crystal; symmetry; system; method; remark; result
gas-phase protonolysis of CpTa(CO)4 by HCl, giving TaCl(CO)4 and CpH; -; -; ωB97X-D3(BJ); -; "entropy of the singlet transition state relative to the separated reactants at 298 K and 1 bar -148.8 J/(mol K); zero-point vibrational energy contribution to the enthalpy of activation from separated reactants along the singlet path 2.0 kJ mol⁻¹"
ferroelectric orthorhombic HfO2; -; nearest-neighbor O_i–O_i pair, charge +2, at a 3-fold site of O, C1 symmetry, local vibrational mode: the 3rd highest of 3, mainly a stretch of O-O; DFT-r2SCAN; its lab check passed, but had no case like this; "harmonic LVM isotope shift, ¹⁸O substituted for ¹⁶O at both a nearby O and the O with the shortest nearest-neighbour distance of the defect's 3 -22.7 cm-1; change in harmonic vibrational wavenumber when one ¹⁶O located 1.48 Å from the defect's oxygen is replaced by ¹⁸O -22.5 cm-1"
a-In–Ga–Zn–O with cation ratio In:Ga:Zn = 5:1:6; -; "O atom (bonded to 3 In and 1 Zn; 3.67 Å from the defect) at an O vacancy (charge +2; the missing O was bonded to 3 In and 1 Ga; nearest metals In at 2.4 Å, In at 2.5 Å, Ga at 2.6 Å, In at 2.8 Å and Zn at 3.4 Å)"; DFT-r2SCAN; "not checked against measurements; a learned potential made the glass; without the cell's charged background, about 0.2 eV higher per unit of positive charge; with the core hole its sign may differ"; "initial-state O 1s core-level shift (CLS) from the mean O binding energy in the defect-free film 0.46 eV; defect-induced initial-state shift in the O 1s binding energy of the same atom 0.15 eV"
clean Rh(111); -; ordered monolayer of the thiol C6H5F9S (R-SH → RS* + ½ H2, R = 1H,1H,2H,2H-perfluorohexyl), 3.22 molecules per nm², 2 per cell; rev-vdW-DF2; "this kind of calculation missed its lab check; such tilts were far too large"; mean θ_tilt (tail axis to surface normal) 44.5 °
clean Pt(111); -; ordered monolayer of the phosphonic acid C6H2F5O3P (R-PO(OH)2 → RPO3H* + ½ H2, R = pentafluorophenyl), 4.28 molecules per nm², 2 per cell; rev-vdW-DF2; -; "average number of bonds formed with the substrate 2 per molecule; average O–Pt bond length (molecule–surface) 2.18 Å"
surface step CoH(PF3)4(ads) → CoH(PF3)3(ads) + PF3(ads) on Co/Si-terminated CoSi(100) with a preadsorbed I coverage of 3.8 nm⁻²; -; 1.56 nm² cell; harmonic transition-state theory on RPBE//rev-vdW-DF2; "the search may have missed a lower arrangement of the layer; may be too fast, as any rise to the separated fragments isn't counted; the reactant is unbound in this method, so this means little"; "log10 k_fwd (s⁻¹) at 200 °C -15.0; log10 k_fwd (s⁻¹) at 300 °C -10.2; log10 k_fwd (s⁻¹) at 400 °C -6.9"
otherwise H-terminated Si(110); -; "reaction Ge2H5* + H* → GeH2* + GeH4(g) (elimination from an adsorbed fragment; the group's GeH3 leaves with the other site's H, and its Ge atom bonds to that site) at two bonded surface atoms (Si-Ge2H5 and Si-H), 1.25 nm² cell"; HSE06-D3(BJ)//r2SCAN+rVV10; not checked against measurements; "reaction energy to the separated products 1.98 eV; E_adsorbed products − E_reactants, before desorption 1.75 eV; energy cost of releasing the product molecule from the surface into the gas phase 0.23 eV"
TiSi2; Fddd; P migration by the interstitial mechanism, at rest P takes a site of Si and pushes that atom out, with a the shortest axis and c the longest, at the highest saddle for diffusion along [100], P next to 4 Si and 5 Ti, host Si displaced off the lattice sites; DFT-r2SCAN; -; "lowest of the three local vibrational mode energies of P (host atoms fixed) 22 meV; energy quantum of the second-highest of the three localised phosphorus vibrations with the host held fixed 37 meV; highest of the three localised-mode energies of phosphorus (frozen host) 49 meV"
gaseous SnCl3; -; name: tin trichloride; binary-encounter-Bethe (BEB) theory on G0W0 levels//ωB97X-D3(BJ); this method missed its lab check; σ_max (total electron-impact ionization) 14.0 Å²
Mo(CO)6 adsorbed on O-precovered Mo(321) with 10.8 O atoms per nm²; -; 1.67 nm² cell; rev-vdW-DF2; "this method missed its lab check on clean surfaces; an adsorbed state may be short-lived; it binds differently on the clean surface"; change in E_ads with respect to the pristine surface (positive = less strongly bound) 4.87 eV
Se2 W1; -; struck W lattice atom, 2H polytype, bonded to 6 Se, 150-atom cell at 0 K, at r2SCAN+rVV10's lattice, kicked along [-1 0.52 0.48 0.11], 36° from pointing at a bonded neighbour, on a line that passes 0.9 Å from the W atom 3.2 Å ahead, one trajectory after a recoil of 51.4 eV; r2SCAN molecular dynamics; -; "displacement of the primary knock-on atom from its lattice site at 93.1 fs 2.87 Å; displacement of the primary knock-on atom from its lattice site at 145.42 fs 3.52 Å; displacement of the primary knock-on atom from its lattice site at 210.86 fs 3.87 Å; displacement of the primary knock-on atom from its lattice site at 317.23 fs 4.08 Å; displacement of the primary knock-on atom from its lattice site at 469.17 fs 3.40 Å; displacement of the primary knock-on atom from its lattice site at 703.79 fs 1.98 Å"
thermal ALD of Ni2Al3 on Al-terminated Ni2Al3(10-11) using Ni(PF3)4, AlI3 and H2 in sequence; -; doses: 10 Pa for 2 s then 100 Pa for 10 s then 100 Pa for 10 s, with 5 s purges; a mean-field microkinetic model on r2SCAN+rVV10//rev-vdW-DF2 (worse than guessing on published processes); "this model missed its lab check; no growth of Ni2Al3; that may be false, as this functional puts deposition too far uphill"; "net Al GPC at 100 °C 0.00 atoms/nm²; net Ni GPC at 100 °C 0.00 atoms/nm²; net Al GPC at 200 °C 0.00 atoms/nm²; net Ni GPC at 200 °C 0.00 atoms/nm²; net Al GPC at 300 °C 0.00 atoms/nm²; net Ni GPC at 300 °C 0.00 atoms/nm²"
a shorted capacitor of wurtzite Al0.67Sc0.33N (0001) between Ti-ended TiN(111) electrodes; -; 8 cation planes thick, ordered alloy with zigzag chains of the rarer cation, rock-salt TiN strained to fit the film, single domain, with Y in place of all the outermost cations at its top interface; LDA on r2SCAN+rVV10 geometries; "not checked against measurements; the electrode is strained by up to 5.6%; an interface reacted; carriers spilled into the film in r2SCAN+rVV10, so barriers and fields reflect a pinned band edge, not the interface; such voltages were far off in lab checks, mostly with the wrong sign"; top-minus-bottom electron barrier asymmetry at D = 0, expressed as a voltage -0.97 V
Al1 N1; -; nearest-neighbor B_Al–Zr_Al pair, charge -1, Cs symmetry; DFT-r2SCAN; -; "defect bond length d_B-N (shortest) 1.442 Å; net spin magnetic moment 2 Bohr magnetons"
amorphous In-Zn oxide (In:Zn = 5:1); -; "O atom (bonded to 4 In; 3.35 Å from the defect) at interstitial H (charge -1; as H on metal; nearest metals In at 1.9 Å, In at 1.9 Å, In at 3.2 Å, In at 3.2 Å and In at 3.5 Å)"; DFT-r2SCAN; "such values missed their lab check; a learned potential made the glass; usually not the lowest form at this charge; includes a lasting rearrangement of the glass"; "¹⁷O quadrupole coupling constant (C_Q) 4.15 MHz; asymmetry parameter of the nuclear quadrupole interaction 0.80"
an extra Ir atom in amorphous Si2N2O; -; Fermi level at mid-gap; DFT-r2SCAN; "not checked against measurements; a learned potential made the glass; no lower charge was tried; the guest binds to a flaw of the glass in some cells"; charge state with the lowest formation energy -1 e